Calculated properties

AlTa$_2$W in P4/mmm, neutral aluminum-site vacancy, 32-atom simulation cell, with respect to the elemental phases / PBEsol / defect formation energy: 2.71 eV